Computed values

According to r2SCAN on HSE06 geometries, substitutional Nb on the Hf site neighboring substitutional In on the Hf site (Nb_{Hf}–In_{Hf}) in monoclinic HfO2 (#14) (charge +1, spin 1/2, about C1 symmetry, nucleus: Hf with 7 O at 2.04 to 2.23 Å, 2.23 Å from the atom with the most spin) has a local spin population from Voronoi analysis of -0.012 electrons.
At the r2SCAN+rVV10 level, the reaction Hf(NMe2)2* + F* + HNMe2(g) → Hf(NMe2)3* + HF(g) at a top Hf atom (originally bonded to 6 F) on amorphous HfOF2 (1.39 nm² cell) (remark: not checked against measurements; one site of one small amorphous model) shows a reaction energy of ligand uptake of 1.20 eV.
According to r²SCAN, the 18 In atoms in amorphous 1:2:1 indium-gallium-zinc oxide (defect-free, melt-quenched sample 7) (remark: such values missed their lab check, which had only other elements; a learned potential made the glass) has an average absolute nuclear quadrupole coupling constant C_Q of ¹¹⁵In across all sites of 195 MHz, a mean indium-115 quadrupolar coupling magnitude C_Q for the 6 atoms with 5 oxygen nearest neighbours of 205 MHz and a mean indium-115 quadrupolar coupling magnitude C_Q for the 11 atoms with 6 oxygen nearest neighbours of 194 MHz.
According to r2SCAN+rVV10 on rescaled rev-vdW-DF2 geometries, substitutional H at the Ti site 0.8 Å below the Si/Ti-terminated TiSi(210) surface (axes b < c < a, H sits at the side of the vacancy, whose formation is included) (remark: the same calculation in rev-vdW-DF2 missed its lab check on pure metals) has an E_subst(H_Ti) relative to ½ H2(g) and Ti(s) of 2.84 eV and a solute segregation energy (zero at the corresponding site 5.1 Å deep, negative where this site is more stable) of -0.61 eV.
According to r2SCAN on HSE06 geometries, substitutional Tc on the Al site (Tc_{Al}) in wurtzite AlN (charge -2, spin 2, about Cs symmetry, nucleus: Al with 4 N at 1.87 to 1.90 Å, 5.09 Å from the atom with the most spin, mean of 2 alike) (remark: the isotropic part lacks core polarization) has an isotropic ²⁷Al HFCC of 4.53 MHz and a ²⁷Al dipolar hyperfine coupling b (A∥ = a_iso + 2b) of 0.36 MHz.
At the rev-vdW-DF2 level, an ordered monolayer of the carboxylic acid C8H8O2 (R-COOH → RCOO* + ½ H2, R = benzyl) on bare Ru(0001) (3.17 molecules per nm², 1 per cell) (remark: this kind of calculation missed its lab check; such changes were mostly too negative) shows a ΔWF upon coating of -1.31 eV.
At the ωB97M-V//ωB97X-D3(BJ) level, loss of the hmds ligand from gas-phase SeH(hmds) to give SeH (hmds: bis(trimethylsilyl)amido) (remark: not checked against measurements) shows a bond cleavage energy at 0 K of 2.52 eV.
According to PBEsol ΔSCF on HSE06 geometries, a Hf atom (bonded to 5 O at 1.96 to 2.32 Å and 1 Zr at 3.63 Å; 2.1 Å from the defect's centre; 0.9 Å into the amorphous Hf0.5Zr0.5O2 from the interface) at an O vacancy (charge 0; 2.7 Å into the amorphous Hf0.5Zr0.5O2 from the interface) in a stack of Hf0.5Zr0.5O2 on SiO2 (both amorphous) (remark: atoms' shifts narrowly missed their lab check; one small model of the interface; the frozen core made Hf's shifts 21% too large in test molecules) has a Hf 4f core-level shift with respect to the mean binding energy in the interior of a-Hf0.5Zr0.5O2 without the defect of -0.70 eV, an initial-state component of the Hf 4f binding-energy shift, referenced to the average peak position inside the pristine a-Hf0.5Zr0.5O2 of -0.43 eV and a final-state contribution to the Hf 4f core-level shift relative to the mean line inside defect-free amorphous Hf0.5Zr0.5O2 of -0.27 eV.
At the r2SCAN+rVV10 level, the band of the symmetric C-H stretch of CH3 bonded to N (2 modes per cell) at the reacting site after the step SiMe3(NMe2) → SiMe3* + NMe2* on bare GaAs(110) (1.4 nm² cell) (remark: not checked against measurements; the product may have lower forms) shows an infrared intensity I⊥ (per cell, field perpendicular to the surface plane) of 26 km/mol.
According to PBEsol on r2SCAN+rVV10 geometries, the 8-cation-layer free-standing (100) slab of NaCl-type GaN (Fm-3m) (2×2 lateral supercell (A = 36 Å²), top and bottom surfaces each carrying 3 H2O) (remark: not checked against measurements; it may have no barrier to the lower form; only metastable) has a relative energy (bulk P63mc wurtzite plus free H2O at 0 K set to zero) of 716.0 meV per cation.
According to r2SCAN+rVV10, a single cobalt adatom on Cu(100) whose surface layer is a quarter Ru (remark: this method missed its lab check on metal adatoms; the slab's magnetism may be an artefact; the added element's arrangement is assumed) has an adatom adsorption energy, E_ads = E(slab+atom) − E(slab) − E(atom) of -3.829 eV.
According to HSE06, a silicon vacancy (V_Si) in the vicinity of the Si(111)-SiO2 interface (3.8 Å into the Si from interface 2, at a site bonded to 4 Si) (remark: one site in one model; one charge is only metastable; a nearby site is lower; a lower state of another sort isn't counted; includes a wider rearrangement of the stack; the defect moves or rebonds away from this site; this method missed its lab check) has a thermodynamic transition level ε(+1/0) relative to the Si valence band maximum of -0.34 eV, a (+1/0) charge transition level below the CBM of Si of 1.47 eV, a trap energy ET − EV for the +1/0 transition, with respect to the a-SiO2 valence band of 3.31 eV, a (+1/0) charge transition level below the CBM of amorphous SiO2 of 4.17 eV, a thermodynamic transition level ε(0/-1) relative to the Si valence band maximum of 1.17 eV and a (0/-1) charge transition level below the CBM of Si of -0.04 eV.
At the HSE06 level, substitutional Ga on the Ti site (Ga_{Ti}) in rutile (TiO2) (μ_tot(q = 0) = 1 μB, μ_tot(q = -1) = 0 μB) (remark: depends on the cell's size; such barriers missed their lab check, and real ones can be far lower) shows a classical electron trapping barrier from configuration-coordinate potential energy curves, defect charge 0 before capture of 0.72 eV.
At the r2SCAN+rVV10 level, the reaction Hf-O + H2 → Hf-H + H-O of one molecule with one Hf-O bond in amorphous phase of HfAl2O5 (at one 2.11 Å bond picked as typical, with the attacked Hf bonded to 8 O, and the leaving O to 2 Al and 1 Hf at angles of 106° and 113° to the bond, before the molecule comes) (remark: a learned potential made the glass) shows a net atomic charge on the attacked Hf (Bader) of 2.68 e and a net atomic charge of the leaving O from Bader analysis of -1.54 e.
At the LAK with a full core hole on r2SCAN geometries level, an O atom (neighbours In at 2.12 Å (which has 4 O), In at 2.15 Å (5 O), Zn at 2.15 Å (4 O); 2.22 Å from the defect) at an O vacancy (charge +2; the missing O was bonded to 1 In, 1 Ga and 1 Zn; nearest metals In at 1.8 Å, Zn at 2.1 Å, Ga at 2.5 Å, Zn at 2.8 Å and Zn at 3.1 Å) in amorphous InGaZnO4 with a low mass density of 5.24 g cm⁻³ (remark: such values missed their lab check; a learned potential made the glass; includes a lasting rearrangement of the glass) shows a defect-induced shift of the same atom's O K-edge onset of -0.86 eV and an O K-edge absorption centroid shift relative to the same atom without the defect of -0.57 eV.
According to harmonic transition-state theory on rev-vdW-DF2, the reaction Ir(EtCp)(cod)* + O* → Ir(cod)* + cyclo[C(CH2CH3)(O)CHCHCHCH]* on Ir(100) (cod: 1,5-cyclooctadiene) (remark: this method missed its lab check on barriers; the path may rise further; only an estimate, as no saddle converged) has a log10(kf/s⁻¹) at 200 °C, per site at unit coverages of 8.3, a log10(kf/s⁻¹) at 300 °C, per site at unit coverages of 9.0, a log10(kf/s⁻¹) at 400 °C, per site at unit coverages of 9.5 and a log₁₀(k_−1/s⁻¹), reverse step, per site with θ = 1 for each reacting adsorbate, T = 300 °C of -18.5.
At the GGA-PBEsol level, the band of the bend of OH bonded to Si (mixed with the Si-O stretch of OH bonded to Si; motion of the slab's own bonds; the lower in wavenumber of 2 such; one mode per cell) at the reacting site before the step O-SiMe3* + [AlMe2(OiPr)]2 → O-Al2Me3(OiPr)2* + SiMe4 (earlier: SiMe3(NMe2) binds at O-H and loses NMe2 as HNMe2) on OH-terminated α-cristobalite SiO2(101) with 4.9 single Si-OH groups per nm² (cell covering 1.6 square nanometres) (remark: such values missed their lab check in r2SCAN+rVV10) shows a ν̃_harm of 874 1/cm.
According to PBEsol ΔSCF on r2SCAN+rVV10 geometries, a Si atom (in SiH3; bonded to 3 H, and to Si of the surface) of reacted Si2H6 (split into H5NSi (with NH2 from the slab, with no bond to the surface) and SiH3 (on Si)) on Si(100)-(2×1), with one NH2 and one H on each dimer, and every NH2 on the same side of the row (coverage 0.85 per nm²) (remark: its lab check passed, but had no case like this; other products may be lower) has a Si 2p3/2 BE (vs. E_vac of the adsorbate-free surface, one-point calibration to experiment) of 104.22 eV and a Si 2p3/2 binding energy shift relative to the substrate peak of 0.83 eV.
At the rev-vdW-DF2 level, the transition state for diffusion of H into the Si/Ti-terminated C54-TiSi2(131) surface (axes a < b < c, 1.4 H atoms/nm², between its most stable site up to 2.15 Å deep and that 2.15 to 4.3 Å deep) shows a signed vertical distance of H above the clean slab's top atoms of -1.41 Å, a H–Si nearest-neighbour distance of 1.84 Å, a H–Ti nearest-neighbour distance of 1.88 Å and a Bader charge on H of -0.50 e.
According to rev-vdW-DF2, an ordered monolayer of the phosphonic acid C11H23O3P (R-PO(OH)2 → RPO3H* + ½ H2, R = undec-10-enyl) on bare Rh(111) (3.22 molecules per nm², 1 per cell) (remark: this kind of calculation missed its lab check; such tilts were far too large) has a chain tilt angle from the surface normal of 54 degrees.
At the r2SCAN on r2SCAN+rVV10 geometries level, a surface Si atom (bonded to 4 Ni and Si, and to Ti of the adsorbate; 0.1 Å below the adsorbate-free surface's top heavy atom) beside reacted TiBr4 (split into Br3Ti (on Ni and Si) and Br (on Si)) on bare, unpassivated NiSi(010) (space group No. 62, Pnma setting, b shortest) (at a coverage of 0.89/nm²) (remark: the thin slab distorts; the surface is metastable, as it has a lower form; other products may be lower) shows a ground-state Bader charge of Si of 0.14 e and a Bader charge on core-ionised Si, counting the hole's positive charge of -0.57 e.
According to r2SCAN+rVV10, the reaction HF(g) → HF(surface, split or whole) on HF/m-WO3(001) at a coverage of 5.5 HF per nm², starting from the clean surface (simulation cell with a 1.08 nm² cross-section parallel to the surface) (remark: not checked against measurements) has an integral reaction energy at this coverage, averaged from zero coverage of -1.05 eV and an interval-averaged reaction energy (coverage from 3.7/nm² to the current coverage) of -1.02 eV.
At the r²SCAN level, one additional N atom incorporated in an amorphous Al60Ti40 matrix (in one cell, at the most stable site, with nearby atoms Al 1.99, Ti 2.03, Ti 2.03, Al 2.05, Ti 2.21, Ti 2.26 Å away) (remark: a learned potential made the glass) shows a Bader charge on N of -2.21 e, an approximate partial volume of N of 0.4 Å3, a N-induced change in total cell magnetization of -1.58 μ_B and a largest displacement of any host atom (here Ti) of 0.23 Å.
According to PBEsol ΔSCF on r2SCAN+rVV10 geometries, a C atom (in C2F3O2; bonded to 2 O and C) of reacted CF3COOH (split into C2F3O2 (on Zr) and H (on O)) on bare monoclinic ZrO2(-111) (coverage 0.75 per nm²) (remark: not checked against measurements; other products may be lower; less sure, as electrons probably drifted into a level that the hole pulls down) has a C 1s binding energy shift relative to C bonded to 2 O and C in gas-phase CF3COOH of -2.40 eV.